First-principles data

C₁₆H₁₁ClO (space group P1) (uniaxial strain ∥ [010]: +0.75%) was studied in r2SCAN+rVV10, where its hole mass (harmonic mean over directions) equals 2.584 m_e, its energy relative to the unstrained cell equals 0.013 meV/atom and its uniaxial stress, positive in tension equals 0.073 GPa.